DFT results

Compound	Space group	Functional	Remark	Energy of formation [eV per atom]
VTi₃C₄	No. 65	hybrid DFT (HSE06)	-	-0.92
Sc₂RhZn	No. 123	SCAN	doubtful: it includes the strain energy of another functional's geometry	-0.83
MgLa₂HfO₆	No. 148	r2SCAN+D3(BJ)	-	-3.67
Sn5Pb3O12	P1	DFT-PBEsol	-	-1.26
NiV₂Te₄	No. 12	MACE-MPA-0 (machine-learned potential)	-	-0.29
MnRuRhGe	F-43m	WC	doubtful: it includes the strain energy of another functional's geometry	-0.34
L12 TaRh3	Pm-3m	WC	-	-0.63
NaBSiS₄	No. 82	PET-OMAD-S (machine-learned potential)	-	-0.71
MgRhSi	No. 189	BLYP	-	-0.54
TaV4Mo3	P4/mmm	hybrid DFT (HSE06)	doubtful: it includes the strain energy of another functional's geometry	-0.09
Fr₂CuCl₅	No. 123	AM05	-	-1.11
lithium indium ditelluride	No. 164	RPA@r2SCAN	-	-0.66
Ba3Mn2O5	Immm	DFT-PBEsol	not the ground state	-2.23
ordered Mg₀.₄Cd₀.₆S	No. 8	DFT-PBEsol	-	-0.95
InAuSb₂	No. 65	hybrid DFT (HSE06)	doubtful: it includes the strain energy of another functional's geometry	-0.03
PtInSi	F-43m	DFT-PBEsol	-	-0.36
Ti₂RuRh	No. 225	DFT-PBEsol	-	-0.73
ordered Y₂Si₀.₅Ge₀.₅S	No. 119	rev-vdW-DF2	-	-1.62
RuRh₂Pt	No. 119	DFT-PBEsol	-	0.00
CdZn₂STe₂	No. 21	rSCAN	doubtful: it includes the strain energy of another functional's geometry	-0.45
Pb5Si3	Pm	rev-vdW-DF2	doubtful: it includes the strain energy of another functional's geometry	0.49
ZrCuAl	P63/mmc	DFT (LDA)	-	-0.38
Sn₃Se₂Te₄	No. 164	HSE06+D3(BJ)	doubtful: it includes the strain energy of another functional's geometry	-0.12
Ca2CdO3	P-3m1	DFT-PBEsol	-	-2.41